DFT results

| formula | symmetry | method | result |
|---|---|---|---|
| monoclinic MoOCl3 | C2, no. 5 | SCAN0 | theoretical gap between filled and empty levels 2.803 eV; largest spin moment on one atom 0.863 μB |
| monoclinic Al2GaInO6 | C2/c, no. 15 | rev-vdW-DF2 | theoretical band gap 1.91 eV |